First-principles data

hybrid DFT (HSE06) predicts that CaMn3Ga4O12 (space group Im-3, #204) has a computed electronic band gap of 0.0 eV. hybrid DFT (HSE06) gives ZnNiGeO4 (space group Cmcm, #63) a computed electronic band gap of 3.6 eV. hybrid DFT (HSE06) gives Cs2Sb2B2O7 (space group P-3m1, #164) a computed electronic band gap of 4.2 eV. hybrid DFT (HSE06) gives C17H11N3 (space group P-1, #2) a computed electronic band gap of 3.0 eV.